DFT results

a Pbcn GeO$_2$ (110) slab model (α-PbO$_2$ prototype, 4 cation layers, no substrate) (3 adsorbed H$_2$O per face per 33 Å² surface unit cell, indices based on a 4.3 × 5.3 × 4.8 Å unit cell) was studied in r2SCAN+rVV10 (remark: not checked against measurements), where its total energy referenced to the bulk P42/mnm rutile phase and isolated H$_2$O molecules (T = 0 K) equals -59.0 meV per cation and its energy of the parent bulk crystal relative to bulk rutile (P42/mnm) equals 99.7 meV per cation.